Calculated properties

DFT-r2SCAN gives W₂BeB [Amm2] a shear modulus of 219 GPa and a Young's modulus of 533 GPa.
r2SCAN+U predicts that Cr₄SiSe₈ [F4̄3m] has a shear modulus of 29 GPa and a Young's modulus of 74 GPa.
DFT-r2SCAN predicts that AgAsSe [Pnma] has a shear modulus of 11 GPa and a Young's modulus of 30 GPa.
DFT-r2SCAN predicts that SrPdCu [Pnma] has a shear modulus of 25 GPa and a Young's modulus of 66 GPa.
r2SCAN+U gives Ruddlesden–Popper Sr₃V₂O₇ a shear modulus of 77 GPa and a Young's modulus of 197 GPa.
DFT-r2SCAN gives weberite-type La₃TaO₇ a shear modulus of 72 GPa and a Young's modulus of 183 GPa.
DFT-r2SCAN predicts that ScMo [P4/nmm] has a shear modulus of 55 GPa and a Young's modulus of 139 GPa.
r2SCAN+rVV10 predicts that AgCuHgSiS₄ [I4̄] has a shear modulus of 21 GPa and a Young's modulus of 58 GPa.
r2SCAN+rVV10 gives AlAsO₃ (aluminium arsenite) [Pnma] a shear modulus of 112 GPa and a Young's modulus of 278 GPa.
DFT-r2SCAN gives MgZnS₂ [Pna2₁] a shear modulus of 26 GPa and a Young's modulus of 70 GPa.
DFT-r2SCAN predicts that Cd₂PI [I4̄2d] has a shear modulus of 12 GPa and a Young's modulus of 31 GPa.
DFT-r2SCAN gives Hf₃MnCo₈ [R3m] a shear modulus of 63 GPa and a Young's modulus of 169 GPa.
DFT-r2SCAN predicts that Al₈BiAs₇ [F4̄3m] has a shear modulus of 42 GPa and a Young's modulus of 105 GPa.
DFT-r2SCAN predicts that Ni2Ge [Pnma] has a shear modulus of 48 GPa and a Young's modulus of 133 GPa.
DFT-r2SCAN predicts that Fe₅Al₄Si [C2/m] has a shear modulus of 82 GPa and a Young's modulus of 193 GPa.
r2SCAN+rVV10 gives Y₃NiSn₃ [C2/m] a shear modulus of 43 GPa and a Young's modulus of 111 GPa.